Calculated properties

formula  symmetry  theory  reflectance at 450 nm [%]  reflectance at 550 nm [%]  reflectance at 633 nm [%]  reflectance at 650 nm [%]
scandium tin telluride Sc5SnTe5  C2/m  r2SCAN+rVV10  39  38  37  37
Sc2MgPt intermetallic  P4/mmm  DFT (r2SCAN)  42  50  56  57
calcium palladium phosphide Ca3Pd7P2  Cmmm  DFT (r2SCAN)  48  55  55  55
Au7Ga5 intermetallic  P-1  DFT (r2SCAN)  65  72  73  73
hafnium nickel boride HfNi5B2  Immm  DFT (r2SCAN)  58  63  63  64
ordered SrMg1.5Zn0.5Sn2  P-4m2  DFT (r2SCAN)  59  54  45  44
Nb2W3Mo6  C2/m  DFT (r2SCAN)  58  59  61  62
strontium cobalt zinc nitride Sr2CoZnN  P4/mmm  DFT (r2SCAN)  43  38  40  40
barium manganese silver arsenide BaMnAgAs2  I-4m2  DFT (r2SCAN)  34  34  29  28
ruthenium copper silicide Ru5CuSi4  P4/mmm  DFT (r2SCAN)  41  42  49  50
Sc4RuCu2 intermetallic  R-3m  DFT (r2SCAN)  47  43  47  48
palladium telluride Pd5Te  Cmmm  DFT (r2SCAN)  58  64  64  64